First-principles data

Crystal & System & Method & Remark & Result \\
\hline
cleavage of the Si–O bond in the borosilicate glass model cluster SiF3–OB(OH)2 by aqueous HF in the presence of H3O⁺ & 3 more waters included explicitly, 1 mol dm⁻³ etchant with its components already associated, proceeds associatively, not by the lowest path found & r2SCAN-D4/SMD//B3LYP-D4 & this method missed its lab check & maximum Gibbs energy rise from the reactants or any minimum to a later transition state at 25 °C 42.2 kJ mol⁻¹ \\
aqueous cleavage of the Si-C bond of Si(OH)3-CH2OH (a cluster model of a low-k film, as made or after a plasma) by HF2⁻ & associative attack at 1 molar etchant, with 3 more water molecules included explicitly & r2SCAN-D4/SMD//B3LYP-D4 & this method missed its lab check; B3LYP-D4 and ωB97M-V disagree, so the saddle may be misplaced & maximum Gibbs energy rise from the reactants or any minimum to a later transition state at 25 °C 121.8 kJ mol⁻¹; base-10 logarithm of the per-bond Eyring rate in s⁻¹ at 25 °C and an etchant concentration of 1 mol L⁻¹ -8.5 \\
aqueous cleavage of the Si-Si bond of SiH3-SiH3 (a cluster model of silicon) by HF with HCl & with 3 extra waters treated explicitly, 1 mol L⁻¹ preassembled etchant, direct pathway involving no adduct & PBE0-D3(BJ)/SMD//B3LYP-D4 & this method missed its lab check & maximum Gibbs energy rise from the reactants or any minimum to a later transition state at 25 °C 116.9 kJ mol⁻¹; decadic logarithm of the Eyring–Polanyi rate per bond in s⁻¹ at 25 °C with the pre-formed etchant complex at 1 mol dm⁻³ -7.7 \\
aqueous Ge-O scission with OH⁻ as the etching species (Ge(OH)2F-OGe(OH)3 cluster for GeO2) & 3 additional explicit water molecules, 1 M etchant, associative pathway, not the lowest path found & LC-ωPBE-D3(BJ)/SMD//B3LYP-D4 & this method missed its lab check & maximum Gibbs energy rise from the reactants or any minimum to a later transition state at 25 °C 63.0 kJ mol⁻¹ \\
aqueous cleavage of the B-O bond of B(OH)2-OPO(OH)2 (a cluster model of borophosphosilicate glass) by water (helped by H3PO4) & associative attack at 1 molar etchant, with 3 more water molecules included explicitly & PBE0-D3(BJ)/SMD//B3LYP-D4 & this method missed its lab check & maximum Gibbs energy rise from the reactants or any minimum to a later transition state at 25 °C 30.4 kJ mol⁻¹; base-10 logarithm of the per-bond Eyring rate in s⁻¹ at 25 °C and an etchant concentration of 1 mol L⁻¹ 7.5 \\
aqueous oxidation of the Si-Si bond of SiH-Si across the dimer of a nine-atom cage cut from Si(100) and capped with H (a cluster model of silicon) by peracetic acid & extra explicit H2O: 3, etchant: 1 mol/L, mechanism: one-step oxidation & ωB97M-V/C-PCM//B3LYP-D4 & this method missed its lab check & maximum Gibbs energy rise from the reactants or any minimum to a later transition state at 25 °C 126.5 kJ mol⁻¹; base-10 logarithm of the per-bond Eyring rate in s⁻¹ at 25 °C and an etchant concentration of 1 mol L⁻¹ -9.4 \\
aqueous oxidation of the Si-Si bond of Si(SiH3)F2-SiH3 (a cluster model of silicon) by peracetic acid with HF & stepwise oxidation by 1 molar preassociated etchant with 3 added explicit waters & PBE0-D3(BJ)/SMD//B3LYP-D4 & this method missed its lab check & maximum Gibbs energy rise from the reactants or any minimum to a later transition state at 25 °C 49.6 kJ mol⁻¹; decadic logarithm of the Eyring–Polanyi rate per bond in s⁻¹ at 25 °C with the pre-formed etchant complex at 1 mol dm⁻³ 4.1 \\
aqueous Si-Ge scission with HF2⁻ as the etching species (SiH(OH)2-GeH3 cluster for SiGe) & associative attack at 1 molar etchant, with 3 more water molecules included explicitly & ωB97M-V/C-PCM//B3LYP-D4 & this method missed its lab check; ωB97M-V's barriers for Ge and SiGe are far above those from measured etch rates & maximum Gibbs energy rise from the reactants or any minimum to a later transition state at 25 °C 52.2 kJ mol⁻¹; base-10 logarithm of the per-bond Eyring rate in s⁻¹ at 25 °C and an etchant concentration of 1 mol L⁻¹ 3.6 \\
attack of HCl(aq) that breaks the Si–N bond of SiF3-NHSiH3 (a cluster representing silicon nitride) & 3 more waters included explicitly, 1 mol dm⁻³ etchant with its components already associated, proceeds associatively, not by the lowest path found & PBE0-D3(BJ)/SMD//B3LYP-D4 & this method missed its lab check; ωB97M-V's Si-N barriers are far below those from measured etch rates & maximum Gibbs energy rise from the reactants or any minimum to a later transition state at 25 °C 62.5 kJ mol⁻¹ \\
the aqueous cleavage of the Si-Cl bond of Si(OSiH3)3-Cl (a cluster model of SiO2 with leftover Cl) by water (helped by HF) & 3 further explicit waters, etchant at 1 mol/L, an alternative to the lowest path found, direct path with no adduct & r2SCAN-D4/SMD//B3LYP-D4 & this method missed its lab check & maximum Gibbs energy rise from the reactants or any minimum to a later transition state at 25 °C 60.8 kJ mol⁻¹ \\
the aqueous cleavage of the Si-N bond of Si(OH)3-NHSiF3 (a cluster model of silicon nitride) by H3PO4 & 3 further explicit waters, etchant at 1 mol/L, an alternative to the lowest path found, associative path & PBE0-D3(BJ)/SMD//B3LYP-D4 & this method missed its lab check; ωB97M-V's Si-N barriers are far below those from measured etch rates & maximum Gibbs energy rise from the reactants or any minimum to a later transition state at 25 °C 59.3 kJ mol⁻¹ \\
Si-O bond cleavage in Si(OH)3-OH by NH3 in aqueous solution & 3 additional explicit water molecules, 1 M etchant, associative pathway, not the lowest path found & ωB97M-V/SMD//B3LYP-D4 & this method missed its lab check & maximum Gibbs energy rise from the reactants or any minimum to a later transition state at 25 °C 113.4 kJ mol⁻¹ \\
splitting of the Ge-Ge bond by aqueous F⁻ in the Ge(OH)3-GeH3 cluster representing germanium & associative attack at 1 molar etchant, with 3 more water molecules included explicitly & LC-ωPBE-D3(BJ)/SMD//B3LYP-D4 & this method missed its lab check; ωB97M-V's barriers for Ge and SiGe are far above those from measured etch rates & maximum Gibbs energy rise from the reactants or any minimum to a later transition state at 25 °C 146.9 kJ mol⁻¹; base-10 logarithm of the per-bond Eyring rate in s⁻¹ at 25 °C and an etchant concentration of 1 mol L⁻¹ -12.9 \\
the aqueous cleavage of the Si-Ge bond of SiH2(GeH3)-GeH3 (a cluster model of SiGe) by F⁻ & 3 further explicit waters, etchant at 1 mol/L, an alternative to the lowest path found, associative path & DLPNO-CCSD(T)/CBS//B3LYP-D4 plus ωB97M-V/SMD solvation & this method missed its lab check; rough, as a constrained structure stands in for a saddle; ωB97M-V's barriers for Ge and SiGe are far above those from measured etch rates & maximum Gibbs energy rise from the reactants or any minimum to a later transition state at 25 °C 93.3 kJ mol⁻¹ \\
Y-O hydrolysis step in acidic wet etching of Y2O3 (modeled by the Y(OH)2(H2O)-OY(OH)2(H2O) cluster) with aqueous H3O⁺ & with 3 extra water molecules treated explicitly, 1 mol L⁻¹ etchant, via hydrolysis & PBE0-D3(BJ)/SMD//B3LYP-D4 & this method missed its lab check; the metal has fewer neighbors than in many solids, so may react far more easily than its film; the metal may hold too few waters; ωB97M-V's barriers on metals are below measured ones; forms with a further bridge, which can be much lower, were left out & maximum Gibbs energy rise from the reactants or any minimum to a later transition state at 25 °C 47.3 kJ mol⁻¹; base-10 logarithm of the per-bond Eyring rate in s⁻¹ at 25 °C and an etchant concentration of 1 mol L⁻¹ 4.5 \\
hydrolytic Si–N scission by the acid H3O⁺(aq) in a Si(NHSiH3)3-NH2 cluster representing silicon nitride & associative attack at 1 molar etchant, with 3 more water molecules included explicitly & r2SCAN-D4/SMD//B3LYP-D4 & this method missed its lab check; ωB97M-V's Si-N barriers are far below those from measured etch rates & maximum Gibbs energy rise from the reactants or any minimum to a later transition state at 25 °C 31.2 kJ mol⁻¹; base-10 logarithm of the per-bond Eyring rate in s⁻¹ at 25 °C and an etchant concentration of 1 mol L⁻¹ 7.3 \\
aqueous cleavage of the In-O bond of In(OH)2(H2O)-OSn(OH)3 (a cluster model of an oxide of In, Ga, Zn or Sn, such as IGZO or ITO) by acid hydrolysis with H3O⁺ & with 3 extra water molecules treated explicitly, 1 mol L⁻¹ etchant, via hydrolysis & ωB97M-V/SMD//B3LYP-D4 & this method missed its lab check; the metal has fewer neighbors than in many solids, so may react far more easily than its film; the metal may hold too few waters; ωB97M-V's barriers on metals are below measured ones; forms with a further bridge, which can be much lower, were left out & maximum Gibbs energy rise from the reactants or any minimum to a later transition state at 25 °C 51.9 kJ mol⁻¹; base-10 logarithm of the per-bond Eyring rate in s⁻¹ at 25 °C and an etchant concentration of 1 mol L⁻¹ 3.7 \\
Si–N scission reaction between F⁻ and a water-solvated silicon nitride cluster (Si(NHSiH3)3-NH2) & associative attack at 1 molar etchant, with 3 more water molecules included explicitly & DLPNO-CCSD(T)/CBS//B3LYP-D4 plus ωB97M-V/SMD solvation & this method missed its lab check; ωB97M-V's Si-N barriers are far below those from measured etch rates & maximum Gibbs energy rise from the reactants or any minimum to a later transition state at 25 °C 64.8 kJ mol⁻¹; base-10 logarithm of the per-bond Eyring rate in s⁻¹ at 25 °C and an etchant concentration of 1 mol L⁻¹ 1.4 \\
the aqueous cleavage of the Si-O bond of Si(OH)3-OSiH3 (a cluster model of SiO2) by OH⁻ & 3 further explicit waters, etchant at 1 mol/L, associative path & r2SCAN-D4/SMD//B3LYP-D4 & this method missed its lab check & maximum Gibbs energy rise from the reactants or any minimum to a later transition state at 25 °C 57.9 kJ mol⁻¹; base-10 logarithm of the per-bond Eyring rate in s⁻¹ at 25 °C and an etchant concentration of 1 mol L⁻¹ 2.7 \\
the aqueous cleavage of the Si-O bond of Si(CH3)(OH)2-OSiH3 (a cluster model of a low-k organosilicate) by HF2⁻ & 3 further explicit waters, etchant at 1 mol/L, associative path & ωB97M-V/C-PCM//B3LYP-D4 & this method missed its lab check & maximum Gibbs energy rise from the reactants or any minimum to a later transition state at 25 °C 59.8 kJ mol⁻¹; base-10 logarithm of the per-bond Eyring rate in s⁻¹ at 25 °C and an etchant concentration of 1 mol L⁻¹ 2.3 \\
the aqueous cleavage of the Sn-O bond of Sn(OH)3-OZn(OH)(H2O)2 (a cluster model of an oxide of In, Ga, Zn or Sn, such as IGZO or ITO) by HF2⁻ & 3 further explicit waters, etchant at 1 mol/L, an alternative to the lowest path found, a path on which the metal first binds the new group & r2SCAN-D4/SMD//B3LYP-D4 & this method missed its lab check; the metal has fewer neighbors than in many solids, so may react far more easily than its film; the metal may hold too few waters; ωB97M-V's barriers on metals are below measured ones; forms with a further bridge, which can be much lower, were left out & maximum Gibbs energy rise from the reactants or any minimum to a later transition state at 25 °C 68.7 kJ mol⁻¹ \\
HF-facilitated water attack on cluster-modeled SiO2 (Si(OH)F2-OSiH3) with Si-O bond rupture in an aqueous medium & associative attack at 1 molar etchant, with 3 more water molecules included explicitly & r2SCAN-D4/SMD//B3LYP-D4 & this method missed its lab check & maximum Gibbs energy rise from the reactants or any minimum to a later transition state at 25 °C 47.9 kJ mol⁻¹; base-10 logarithm of the per-bond Eyring rate in s⁻¹ at 25 °C and an etchant concentration of 1 mol L⁻¹ 4.4 \\
Si-N hydrolysis step in acidic wet etching of SiCN (modeled by the Si(CH2SiH3)(OH)2-NHSiH3 cluster) with aqueous H3O⁺ & associative attack at 1 molar etchant, with 3 more water molecules included explicitly & LC-ωPBE-D3(BJ)/SMD//B3LYP-D4 & this method missed its lab check; ωB97M-V's Si-N barriers are far below those from measured etch rates & maximum Gibbs energy rise from the reactants or any minimum to a later transition state at 25 °C 45.5 kJ mol⁻¹; base-10 logarithm of the per-bond Eyring rate in s⁻¹ at 25 °C and an etchant concentration of 1 mol L⁻¹ 4.8 \\
the aqueous cleavage of the Si-N bond of Si(OH)3-NHCH3 (a cluster model of SiCN) by OH⁻ & 3 further explicit waters, etchant at 1 mol/L, associative path & LC-ωPBE-D3(BJ)/SMD//B3LYP-D4 & this method missed its lab check; ωB97M-V's Si-N barriers are far below those from measured etch rates & maximum Gibbs energy rise from the reactants or any minimum to a later transition state at 25 °C 49.6 kJ mol⁻¹; base-10 logarithm of the per-bond Eyring rate in s⁻¹ at 25 °C and an etchant concentration of 1 mol L⁻¹ 4.1 \\